Calculated properties

BaMgLaTaO6 (F-43m) by r2SCAN meta-GGA → calculated minimum direct band gap 3.788 eV